Simulation summary

Crystal  System  Method  Remark  Result
hydroxylated α-cristobalite SiO₂(101) (single silanols, 4.9 OH/nm²)  gain peak (mostly the symmetric C-H stretch of CH2 bonded to two C) in the infrared difference spectrum (after less before, reacting groups only, field normal to the surface, 20 cm-1 line width) of the step O-H* + Si(nPr)Cl3 → O-Si(nPr)Cl2* + HCl, 1.6 nm² cell  r2SCAN+rVV10  such values missed their lab check in r2SCAN+rVV10; the product may have lower forms  harmonic vibrational frequency 3015 cm⁻¹
clean Si(001)-2×1  band of the rock of SiH3 bonded to Si (2 modes per cell) at the reacting site after the step SiH4(g) → SiH3* + H* (at the two atoms of one dimer (bare Si and bare Si)), 2.4 nm² cell  DFT-PBEsol  the product may have lower forms  harmonic band position averaged over modes with intensities as weights 493 cm⁻¹